DFT results

When LuCsSeTe (Pmm2, #25) is calculated with TPSS, the calculated energy band gap is 1.89 eV.

We ran PBE+D3(BJ) on Al2GaIn2P5 (Cm, #8) ((010) biaxial strain, ε = -2%) and found that its calculated energy band gap is 1.51 eV.

Experiment gives NbC (phase not stated) a band gap of 0 eV (a metal, no gap). When NbC (P3m1, #156) is calculated with PBEsol, the calculated energy band gap is 0.00 eV.

Measurements on unstrained GaAs (F-43m) find a band gap of 1.4 eV (300 K). When GaAs ((110)-plane biaxial strain: +2%, cell clamped out of plane) is calculated with HSE06@PBE, the calculated energy band gap is 0.81 eV.